DFT results

SbAs$_{3}$Te$_{6}$ (space group P2$_{1}$/m) was studied in r²SCAN+rVV10, where its ⟨q$_{Bader}$⟩(Sb) equals 0.59 e, its ⟨q$_{Bader}$⟩(As) equals 0.18 e and its ⟨q$_{Bader}$⟩(Te) equals -0.19 e.
NaCl-type protactinium carbide was studied in r²SCAN, where its ⟨q$_{Bader}$⟩(Pa) equals 1.93 e and its ⟨q$_{Bader}$⟩(C) equals -1.93 e.
TaNbVW (space group Pmmm) was studied in r²SCAN, where its ⟨q$_{Bader}$⟩(Ta) equals 0.24 e, its ⟨q$_{Bader}$⟩(Nb) equals 0.43 e, its ⟨q$_{Bader}$⟩(V) equals 0.39 e and its ⟨q$_{Bader}$⟩(W) equals -1.06 e.
TbCoH6 (space group R-3m) was studied in r²SCAN, where its ⟨q$_{Bader}$⟩(Tb) equals 2.04 e, its ⟨q$_{Bader}$⟩(Co) equals 0.30 e and its ⟨q$_{Bader}$⟩(H) equals -0.39 e.